{"compound": "ordered Hf0.5Zr0.5O2", "space_group": "Pc", "system": "(F(O)–Y(Hf)) defect complex, ordered alloy, ground-state structure in each charge state", "method": "DD-r2SCAN", "remark": "not checked against measurements", "Ω_rel for q = -2 with EF at the valence-band maximum [Å3]": 11.6, "V_rel (q = -2, EF = CBM) [Å3]": 7.3, "∂E^f/∂ε_biax, (001) plane, tensile ε > 0, q = -2, EF = VBM [meV/%]": -117, "linear coefficient of E_f(ε) for uniaxial stress in the [100] direction, ε > 0 in tension, charge state -2, εF at the VBM [meV/%]": 13}
{"compound": "cubic ZnTe", "space_group": "F-43m", "system": "O(i) center, in the energetically most favorable arrangement on its migration route", "method": "DFT-r2SCAN", "remark": "not checked against measurements", "relaxation volume ΔV_rel of the 0 charge state [Å3]": 13.5}
{"compound": "wurtzite BeO", "space_group": "P63mc", "system": "C on O's site next to a vacancy of O, in the lowest form on its migration path", "method": "DFT-PBEsol", "remark": "a rival form or path lies close; not checked against measurements", "Ω_rel for q = -2 with EF at the valence-band maximum [Å3]": 7.1, "V_rel (q = -2, EF = CBM) [Å3]": -8.3}
{"compound": "cubic NiSi2", "space_group": "Fm-3m", "system": "O at a vacancy trap on the Ni sublattice, O in 2-fold Si coordination", "method": "DFT-r2SCAN", "remark": "rough, from a coarse k-mesh", "relaxation volume [Å3]": 3.6}
{"compound": "MgO", "space_group": "Fm-3m", "system": "F on O's site next to Ga on Mg's site, in its lowest form at each charge", "method": "DFT-HSE06", "remark": "not checked against measurements", "relaxation volume ΔV_rel of the 0 charge state [Å3]": 12.4, "slope of the defect formation energy versus biaxial strain in the (001) plane (tensile positive) for charge state 0 [meV/%]": -176, "slope of defect formation energy vs. axial tensile strain, uniaxial stress in the [110] direction, q = 0 [meV/%]": -84}
{"compound": "monoclinic HfO2", "space_group": "P21/c", "system": "Ta on Hf's site next to interstitial H, in its lowest form at each charge", "method": "DFT-HSE06", "remark": "the pair may not be bound; not checked against measurements", "Ω_rel for q = +2 with EF at the valence-band maximum [Å3]": -2.5, "V_rel (q = +2, EF = CBM) [Å3]": -2.4, "∂E^f/∂ε_biax, (001) plane, tensile ε > 0, q = +2, EF = VBM [meV/%]": 64, "linear coefficient of E_f(ε) for uniaxial stress in the [100] direction, ε > 0 in tension, charge state +2, εF at the VBM [meV/%]": 77}
{"compound": "tetragonal MoSi2", "space_group": "I4/mmm", "system": "P diffusing interstitially, P replacing Si by kick-out, maximum-energy transition state for migration along [001], coordination of P: 2 Si + 4 Mo, host Si shifted off lattice sites", "method": "DFT-r2SCAN", "remark": "rough, from a coarse k-mesh", "relaxation volume [Å3]": 24.1}
{"compound": "zinc-blende GaP", "space_group": "F-43m", "system": "As on Ga's site, in its lowest form at each charge", "method": "DD-r2SCAN", "remark": "not checked against measurements", "relaxation volume ΔV_rel of the 0 charge state [Å3]": 9.1, "slope of the defect formation energy versus biaxial strain in the (001) plane (tensile positive) for charge state 0 [meV/%]": -59, "slope of defect formation energy vs. axial tensile strain, uniaxial stress in the [110] direction, q = 0 [meV/%]": -29}
{"compound": "monoclinic AlCu", "space_group": "C2/m", "system": "(N(i)–V(Cu)) defect complex, V_Cu on Wyckoff 4i with nearest neighbor Al at 2.49 Å, β = 125°", "method": "DFT-r2SCAN", "Ω_rel (supercell size: 240 sites) [Å3]": 2.2, "minimum interatomic distance between the defect atom and Al [Å]": 1.83, "N–vacancy-centre distance [Å]": 1.60, "Bader charge of the N defect atom [e]": -2.28}
{"compound": "theta-Al2O3", "space_group": "C2/m", "system": "(Si(Al)–Si(Al)) defect complex, lowest formation energy configuration for each q", "method": "DFT-HSE06", "remark": "not checked against measurements", "relaxation volume ΔV_rel of the 0 charge state [Å3]": -1.8, "slope of the defect formation energy versus biaxial strain in the (001) plane (tensile positive) for charge state 0 [meV/%]": 85, "slope of defect formation energy vs. axial tensile strain, uniaxial stress in the [100] direction, q = 0 [meV/%]": -78}
{"compound": "wurtzite AlN", "system": "(Sc(Al)–V(N)) defect complex, lowest formation energy configuration for each q", "method": "DD-r2SCAN", "remark": "not checked against measurements", "relaxation volume ΔV_rel of the 0 charge state [Å3]": 4.8, "slope of the defect formation energy versus biaxial strain in the (001) plane (tensile positive) for charge state 0 [meV/%]": -183, "dE_f/dε for uniaxial stress ∥ [100] (ε > 0 in tension, q = 0, min. over orientations) [meV/%]": -105, "highest slope of formation energy vs. tensile strain among defect orientations, uniaxial stress along [100], charge 0 [meV/%]": -45}
{"compound": "hexagonal GaN", "system": "(Ca(Ga)–P(N)) defect complex, lowest formation energy configuration for each q", "method": "DFT-r2SCAN", "remark": "not checked against measurements", "Ω_rel for q = +1 with EF at the valence-band maximum [Å3]": 24.3, "V_rel (q = +1, EF = CBM) [Å3]": 30.0, "∂E^f/∂ε_biax, (001) plane, tensile ε > 0, q = +1, EF = VBM [meV/%]": -439, "minimum ∂E_form/∂ε over orientations, uniaxial tension along [100] with lateral relaxation, charge state +1, Fermi level at Ev [meV/%]": -236, "max. dE_f/dε over orientations (uniaxial stress ∥ [100], tensile ε > 0, q = +1, EF = E_VBM) [meV/%]": -29}
{"compound": "zinc-blende ZnSe", "space_group": "F-43m", "system": "Li on Zn's site next to a vacancy of Se, in its lowest form at each charge", "method": "DFT-HSE06", "remark": "not checked against measurements", "Ω_rel for q = -1 with EF at the valence-band maximum [Å3]": -17.8, "V_rel (q = -1, EF = CBM) [Å3]": -29.3, "minimum dE_f/dε over defect orientations for biaxial tensile strain in the (001) plane, q = -1, EF at the VBM [meV/%]": 42, "maximum dE_f/dε over defect orientations for biaxial tensile strain in the (001) plane, q = -1, EF at the VBM [meV/%]": 92, "minimum ∂E_form/∂ε over orientations, uniaxial tension along [110] with lateral relaxation, charge state -1, Fermi level at Ev [meV/%]": 15, "max. dE_f/dε over orientations (uniaxial stress ∥ [110], tensile ε > 0, q = -1, EF = E_VBM) [meV/%]": 78}
{"compound": "beta-Ga2O3", "system": "(Ca(Ga)–Sn(Ga)) defect complex, lowest formation energy configuration for each q", "method": "DFT-HSE06", "remark": "not checked against measurements", "relaxation volume ΔV_rel of the 0 charge state [Å3]": 18.2, "slope of the defect formation energy versus biaxial strain in the (001) plane (tensile positive) for charge state 0 [meV/%]": -315, "slope of defect formation energy vs. axial tensile strain, uniaxial stress in the [100] direction, q = 0 [meV/%]": -65}
{"compound": "rutile GeO2", "space_group": "P42/mnm", "system": "Nb on Ge's site, in its lowest form at each charge", "method": "DD-r2SCAN", "remark": "not checked against measurements", "relaxation volume ΔV_rel of the 0 charge state [Å3]": 8.2}
{"compound": "tetragonal rutile SnO2", "system": "(Nb(Sn)–Zn(Sn)) defect complex, lowest formation energy configuration for each q", "method": "DD-r2SCAN", "remark": "not checked against measurements", "relaxation volume ΔV_rel of the 0 charge state [Å3]": 0.5}
{"compound": "zinc-blende ZnS", "system": "Au(i) center, in the energetically most favorable arrangement on its migration route", "method": "DFT-HSE06", "remark": "not checked against measurements", "Ω_rel for q = +1 with EF at the valence-band maximum [Å3]": 29.5, "V_rel (q = +1, EF = CBM) [Å3]": 39.6}
{"compound": "4H-SiC", "space_group": "P6_3mc", "system": "(B(Si)–C(Si)) defect complex, lowest formation energy configuration for each q", "method": "DD-r2SCAN", "remark": "the pair may not be bound; not checked against measurements", "Ω_rel for q = -1 with EF at the valence-band maximum [Å3]": -15.6, "V_rel (q = -1, EF = CBM) [Å3]": -16.1, "∂E^f/∂ε_biax, (001) plane, tensile ε > 0, q = -1, EF = VBM [meV/%]": 458, "minimum ∂E_form/∂ε over orientations, uniaxial tension along [100] with lateral relaxation, charge state -1, Fermi level at Ev [meV/%]": 181, "max. dE_f/dε over orientations (uniaxial stress ∥ [100], tensile ε > 0, q = -1, EF = E_VBM) [meV/%]": 185}
{"compound": "CuAu-I ordered In0.5Ga0.5As", "system": "Ag(Ga) center, ordered alloy, ground-state structure in each charge state", "method": "DFT-r2SCAN", "remark": "not checked against measurements", "Ω_rel for q = -1 with EF at the valence-band maximum [Å3]": 5.3, "V_rel (q = -1, EF = CBM) [Å3]": -10.1, "∂E^f/∂ε_biax, (001) plane, tensile ε > 0, q = -1, EF = VBM [meV/%]": -55, "uniaxial-stress strain coefficient of the formation energy along [100], indexed in the tetragonal cell, tensile strain positive, q = -1, Fermi energy at the valence-band edge [meV/%]": -27}
{"compound": "cubic Y2O3", "space_group": "Ia-3", "system": "Si on Y's site next to a vacancy of Y, in its lowest form at each charge", "method": "DFT-HSE06", "remark": "not checked against measurements", "Ω_rel for q = -2 with EF at the valence-band maximum [Å3]": -2.5, "V_rel (q = -2, EF = CBM) [Å3]": -11.8, "minimum dE_f/dε over defect orientations for biaxial tensile strain in the (001) plane, q = -2, EF at the VBM [meV/%]": -82, "maximum dE_f/dε over defect orientations for biaxial tensile strain in the (001) plane, q = -2, EF at the VBM [meV/%]": 92, "minimum ∂E_form/∂ε over orientations, uniaxial tension along [110] with lateral relaxation, charge state -2, Fermi level at Ev [meV/%]": -39, "max. dE_f/dε over orientations (uniaxial stress ∥ [110], tensile ε > 0, q = -2, EF = E_VBM) [meV/%]": 49}
{"compound": "Cu2O", "space_group": "Pn-3m", "system": "N on O's site next to Zn on Cu's site, in its lowest form at each charge", "method": "DFT-r2SCAN", "remark": "not checked against measurements", "relaxation volume ΔV_rel of the 0 charge state [Å3]": 1.3, "slope of the defect formation energy versus biaxial strain in the (001) plane (tensile positive) for charge state 0 [meV/%]": -3, "dE_f/dε for uniaxial stress ∥ [110] (ε > 0 in tension, q = 0, min. over orientations) [meV/%]": -4, "highest slope of formation energy vs. tensile strain among defect orientations, uniaxial stress along [110], charge 0 [meV/%]": 3}
{"compound": "alpha-quartz SiO2", "space_group": "P3221", "system": "S on O's site next to a vacancy of O, in its lowest form at each charge", "method": "DFT-HSE06", "remark": "not checked against measurements", "relaxation volume ΔV_rel of the 0 charge state [Å3]": 10.2, "slope of the defect formation energy versus biaxial strain in the (001) plane (tensile positive) for charge state 0 [meV/%]": -40, "dE_f/dε for uniaxial stress ∥ [100] (ε > 0 in tension, q = 0, min. over orientations) [meV/%]": -62, "highest slope of formation energy vs. tensile strain among defect orientations, uniaxial stress along [100], charge 0 [meV/%]": 20}
{"compound": "diamond cubic Si", "space_group": "Fd-3m", "system": "Au on Si's site next to interstitial Mn, in its lowest form at each charge", "method": "DFT-r2SCAN", "Ω_rel for q = -1 with EF at the valence-band maximum [Å3]": 10.5, "V_rel (q = -1, EF = CBM) [Å3]": 13.3, "∂E^f/∂ε_biax, (001) plane, tensile ε > 0, q = -1, EF = VBM [meV/%]": -80, "minimum ∂E_form/∂ε over orientations, uniaxial tension along [110] with lateral relaxation, charge state -1, Fermi level at Ev [meV/%]": -42, "max. dE_f/dε over orientations (uniaxial stress ∥ [110], tensile ε > 0, q = -1, EF = E_VBM) [meV/%]": -33}
{"compound": "HfSiO4", "space_group": "I41/amd", "system": "P on Si's site next to P on Si's site, in its lowest form at each charge", "method": "DD-r2SCAN", "remark": "not checked against measurements", "relaxation volume ΔV_rel of the 0 charge state [Å3]": 2.4, "slope of the defect formation energy versus biaxial strain in the (001) plane (tensile positive) for charge state 0 [meV/%]": -13, "dE_f/dε for uniaxial stress ∥ [100] (ε > 0 in tension, q = 0, min. over orientations) [meV/%]": -9, "highest slope of formation energy vs. tensile strain among defect orientations, uniaxial stress along [100], charge 0 [meV/%]": -2}
{"compound": "NbB2", "space_group": "P6/mmm", "system": "F migration by the interstitial mechanism, at the highest saddle for diffusion within the (001) plane, F next to 2 B", "method": "DFT-r2SCAN", "remark": "the real crystal is probably full of vacancies, unlike this ideal one; rough, from a coarse k-mesh", "relaxation volume [Å3]": 14.0}
{"compound": "zinc-blende InP", "space_group": "F-43m", "system": "(P(In)–Se(P)) defect complex, lowest formation energy configuration for each q", "method": "DFT-r2SCAN", "remark": "the pair may not be bound", "Ω_rel for q = +2 with EF at the valence-band maximum [Å3]": 0.7, "V_rel (q = +2, EF = CBM) [Å3]": 28.1, "∂E^f/∂ε_biax, (001) plane, tensile ε > 0, q = +2, EF = VBM [meV/%]": -3, "minimum ∂E_form/∂ε over orientations, uniaxial tension along [110] with lateral relaxation, charge state +2, Fermi level at Ev [meV/%]": -38, "max. dE_f/dε over orientations (uniaxial stress ∥ [110], tensile ε > 0, q = +2, EF = E_VBM) [meV/%]": 36}
{"compound": "β-Si3N4", "space_group": "P6_3/m", "system": "(C(N)–Si(N)) defect complex, lowest formation energy configuration for each q", "method": "DFT-r2SCAN", "remark": "not checked against measurements", "relaxation volume ΔV_rel of the 0 charge state [Å3]": 18.5, "slope of the defect formation energy versus biaxial strain in the (001) plane (tensile positive) for charge state 0 [meV/%]": -743, "slope of defect formation energy vs. axial tensile strain, uniaxial stress in the [100] direction, q = 0 [meV/%]": -215}
{"compound": "CaF2", "space_group": "Fm-3m", "system": "interstitial N, in the lowest form on its migration path", "method": "DFT-PBEsol", "remark": "a rival form or path lies close; not checked against measurements", "Ω_rel for q = -1 with EF at the valence-band maximum [Å3]": 12.8, "V_rel (q = -1, EF = CBM) [Å3]": 2.0}
{"compound": "wurtzite ZnO", "space_group": "P6_3mc", "system": "Cd(Zn) center, lowest formation energy configuration for each q", "method": "DFT-HSE06", "remark": "not checked against measurements", "relaxation volume ΔV_rel of the 0 charge state [Å3]": 7.5, "slope of the defect formation energy versus biaxial strain in the (001) plane (tensile positive) for charge state 0 [meV/%]": -76, "slope of defect formation energy vs. axial tensile strain, uniaxial stress in the [100] direction, q = 0 [meV/%]": -22}
{"compound": "A-La2O3", "system": "(F(O)–V(O)) defect complex, lowest formation energy configuration for each q", "method": "DFT-HSE06", "remark": "the spin is unsure; not checked against measurements", "Ω_rel for q = -2 with EF at the valence-band maximum [Å3]": 10.2, "V_rel (q = -2, EF = CBM) [Å3]": 8.6}
{"compound": "rock-salt ZrN", "space_group": "Fm-3m", "system": "Cu on Zr's site next to a vacancy of Zr, in the lowest form on its migration path", "method": "DFT-PBEsol", "remark": "not checked against measurements", "relaxation volume [Å3]": -1.0}
{"compound": "tetragonal AlTiN2", "space_group": "I4_1/amd", "system": "C diffusing interstitially, at rest C takes a site of N and pushes that atom out, at the highest saddle for diffusion within the (001) plane, C next to 2 Al and 2 N and 4 Ti", "method": "DFT-r2SCAN", "remark": "rough, from a coarse k-mesh", "relaxation volume [Å3]": 13.2}